Computed values

Task: estimate the PET-OMat-S (machine-learned potential) result for tetragonal CaMgLi in I4mm.
Answer: Hill shear modulus 10.34 GPa, Hill-averaged Young's modulus 26.46 GPa, stiffness matrix element C11 29.35 GPa, stiffness matrix element C12 16.25 GPa, stiffness matrix element C13 15.71 GPa and stiffness matrix element C33 26.11 GPa

Q: What does PET-OMAD-S (machine-learned potential) give for monoclinic Cu$_{2}$HgIn$_{2}$Se$_{3}$S$_{2}$ in Cm?
A: The Hill shear modulus is 19.90 GPa, the Hill-averaged Young's modulus is 53.87 GPa, the frequency of the highest optical mode at Γ in the computed cell is 309.7 cm^-1, the ΔE$_{mix}$ vs. Cm Cu$_{2}$HgIn$_{2}$S$_{5}$ and Cm Cu$_{2}$HgIn$_{2}$Se$_{5}$ is -0.666 meV/atom, the VRH Poisson's ratio is 0.354 and the polycrystalline longitudinal elastic wave velocity v$_{l}$ is 3.804 km s⁻¹.